r2SCAN+rVV10 gives La8Bi4SbTe3 (R-3m) an absorption cross section per unit volume of a small sphere in water from 400 to 700 nm of 11 μm²/μm³ and an absorption cross section per unit volume of a small sphere in water from 700 to 1350 nm of 6.6 μm²/μm³.
DFT-r2SCAN gives Rh3Sn2 (P-3m1) a CIELAB lightness of 77, a CIELAB a* of -1, a b* coordinate in CIELAB colour space of 4 and a chroma (C*<sub>ab</sub>) of 4.
DFT-r2SCAN predicts that Sc<sub>6</sub>RhGa<sub>5</sub> (Cmmm, orthorhombic) has a theoretical band-gap energy of 0.00 eV.
DFT-r2SCAN gives Cs<sub>3</sub>CaHg<sub>2</sub>F<sub>9</sub> (P-3m1, trigonal) an energy above the convex hull of 0.0 meV per atom, a cohesive energy of the solid of 3.58 eV atom⁻¹, a calculated density of 5.90 g/cc and a formation enthalpy with spin-orbit coupling of -2.707 eV atom⁻¹.
DFT-r2SCAN predicts that CoPt2Zn (I4/mmm) has an E<sub>form</sub> of -0.36 eV atom⁻¹.
DFT-r2SCAN gives Mg5Pd6Au (Immm) a DOS at the Fermi level of 0.20 per eV per atom.
DFT-HSE06 predicts that PbZrO3 (Imma) has a theoretical band-gap energy of 3.13 eV.
r2SCAN+rVV10 predicts that LiAuBr<sub>2</sub> (R-3m, rhombohedral) has a theoretical direct band gap of 3.00 eV and a theoretical band gap including spin-orbit coupling of 2.52 eV.
DFT-HSE06 gives U(HPO<sub>3</sub>)<sub>2</sub> (uranium(IV) phosphite) (P-3m1, trigonal) a theoretical band-gap energy of 3.37 eV.
r2SCAN+rVV10 gives Ho2NBr3 (C2/m) a number of electrons in occupied 5d states per Ho atom of 1.6, an occupied Ho 5d band centre relative to the VBM of -2.36 eV, a number of electrons in occupied 2p states per N atom of 4.1, an occupied N 2p band centre relative to the VBM of -1.09 eV, a number of electrons in occupied 4p states per Br atom of 5.3 and an occupied Br 4p band centre relative to the VBM of -2.65 eV.
r2SCAN+rVV10 gives ZnAs2O4 (P21/c) an effective electron mass in the a direction of 0.61 m0, an effective electron mass in the b direction of 0.79 m0 and an electron effective mass along [001] of 7.4 m0.
DFT-r2SCAN predicts that RbGaBP<sub>2</sub>O<sub>8</sub>(OH) (P2<sub>1</sub>/c, monoclinic) has a V<sub>zz</sub> at the Rb nucleus of 2.82 ×10²¹ V/m², a Rb quadrupolar asymmetry parameter η<sub>Q</sub> of 0.83, a magnitude of the Rb quadrupole coupling constant of 9.11 MHz, a highest-frequency Rb NQR line of 5.05 MHz, a V<sub>zz</sub> at the Ga nucleus of -2.60 ×10²¹ V/m² and a Ga quadrupolar asymmetry parameter η<sub>Q</sub> of 0.39.
DFT-r2SCAN gives Ca2Rh4ZnGe3 (P-4m2) a bandwidth of hyperbolic dispersion of 0.00 eV and a mean interband ε″ (800–2500 nm) of 42.
r2SCAN+rVV10 gives Cs2NaAlCl6 (Fm-3m, #225) an average volume per atom of 26.4 Å3/atom.
r2SCAN+rVV10 gives H2SeO4 (P212121) a splitting of the top two valence bands of 0.00 eV.
r2SCAN+rVV10 gives (NH<sub>4</sub>)<sub>4</sub>Rh(NO<sub>3</sub>)Cl<sub>6</sub> (R32, rhombohedral) an average volume per atom of 10.6 Å3/atom.
DFT-r2SCAN predicts that antiperovskite Tm<sub>3</sub>InN has an imaginary part of the interband dielectric function at 3 eV of 17 and an imaginary part of the interband dielectric function at 5 eV of 8.2.
DFT-r2SCAN gives Rb<sub>2</sub>LiFeH<sub>6</sub> (P-3m1, trigonal) an electron eff. mass (ab plane) of 5.2 m0 and an electron effective mass along [001] of 7.5 m0.
DFT-r2SCAN predicts that Pt<sub>3</sub>AlB (R-3c, rhombohedral) has a plasma energy of 5.06 eV, a r.m.s. Fermi speed of 9.63 ×10⁵ m/s, a figure of merit ρ<sub>0λ</sub> of 19.0 ×10⁻¹⁶ Ω m², a smallest intraband plasma frequency of 4.77 eV, a ħω_p (max) of 5.20 eV and a ρλ along the most favorable axis of 18.7 ×10⁻¹⁶ Ω m².
r2SCAN+U+rVV10 predicts that Na<sub>2</sub>TlVCl<sub>6</sub> (P1, triclinic) has an electron effective mass of 8.50 m0.
r2SCAN+rVV10 predicts that C7H18Br2N4OPdS (P-1) has a V<sub>zz</sub> at the O nucleus of 16.7 ×10²¹ V/m², an O quadrupolar asymmetry parameter η<sub>Q</sub> of 0.13, a magnitude of the O quadrupole coupling constant of 10.4 MHz, a highest-frequency O NQR line of 3.10 MHz, a V<sub>zz</sub> at the S nucleus of -20.0 ×10²¹ V/m² and a S quadrupolar asymmetry parameter η<sub>Q</sub> of 0.35.
DFT-r2SCAN predicts that Au<sub>5</sub>InBi (P4/mmm, tetragonal) has a shortest Au–Au bond length of 2.92 angstrom, a NN Au–In separation of 2.92 angstrom and a NN Au–Bi separation of 3.01 angstrom.
r2SCAN+rVV10 predicts that TaNb2S6 (C2/m) has a V<sub>zz</sub> at the Ta nucleus of -15.0 ×10²¹ V/m², a Ta quadrupolar asymmetry parameter η<sub>Q</sub> of 0.16, a magnitude of the Ta quadrupole coupling constant of 1153 MHz, a highest-frequency Ta NQR line of 246 MHz, a V<sub>zz</sub> at the Nb nucleus of -6.21 ×10²¹ V/m² and a Nb quadrupolar asymmetry parameter η<sub>Q</sub> of 0.23.
r2SCAN+U+rVV10 predicts that KCoRuCl<sub>6</sub> (C2, monoclinic) has an energy separation to the next valence band of the same spin of 0.01 eV.
DFT-r2SCAN predicts that La2MoO6 (I-42m) has an electron effective mass of 4.70 m0.
r2SCAN+U predicts that KFe3(CO3)4 (C2) has an energy separation to the next valence band of the same spin of 0.00 eV.
r2SCAN+rVV10 predicts that La<sub>6</sub>RhSe<sub>5</sub> (C2/m, monoclinic) has a Fermi-level DOS projected onto La 5d orbitals (per eV per La atom) of 0.99, a Fermi-level DOS projected onto La 4f orbitals (per eV per La atom) of 0.10, a Fermi-level DOS projected onto Rh 4d orbitals (per eV per Rh atom) of 0.14 and a Fermi-level DOS projected onto Se 4p orbitals (per eV per Se atom) of 0.062.
DFT-HSE06 gives SrMoAsO6 (P312) a theoretical band-gap energy of 2.06 eV.
r2SCAN+rVV10 gives Ba<sub>3</sub>YbInS<sub>6</sub> (R-3c, rhombohedral) a theoretical direct band gap of 0.14 eV and a theoretical band gap including spin-orbit coupling of 0.15 eV.
DFT-r2SCAN predicts that quaternary Heusler CrFeCoGa (F-43m) has an incompressibility of 133 GPa.
DFT-r2SCAN gives IrAl2 (Pnma) a number of electrons in occupied 5d states per Ir atom of 8.2, a DOS-weighted average of E − E<sub>F</sub> over occupied Ir 5d states of -3.28 eV, a number of electrons in occupied 3p states per Al atom of 2.1 and a DOS-weighted average of E − E<sub>F</sub> over occupied Al 3p states of -4.31 eV.
r2SCAN+rVV10 gives RbAgCu2Cl4 (I222) a bulk modulus divided by modulus of rigidity of 2.65, a compressional wave velocity of 2.66 km/s, a shear wave velocity of 1.33 km/s, a Debye velocity of 1.49 km/s, a Debye temperature θ<sub>D</sub> of 152 K and a minimum lattice thermal conductivity of 0.35 W m⁻¹ K⁻¹.